Simulation summary

crystal, symmetry, method, hole mass (harmonic mean over directions) [m_e], shear modulus (Hill average) [GPa], Young's modulus (Hill average) [GPa], Poisson's ratio (Hill average)
Cu2SbAsS8, C2, rVV10, 1.212, 7.14, 19.23, 0.346